Computed values

* a Si dangling bond (backed by two Si and one O) near the interface of SiO2 on Si(001) (model 3), 0.7 Å into the Si from interface 2, total charge 0, reaction: Si• + H2O → Si-OH + H: RPBE (remark: one path at one site in one model; the bonds that change differ from those named; the released atom ends up bonded, not free; only one step of a longer route, starting from an intermediate; not checked against measurements) ETS − E(DB⁰) − E(H2O, gas) 1.44 eV, final-state energy, EFS, with the bare neutral dangling bond and H2O in the gas phase as the energy zero 0.65 eV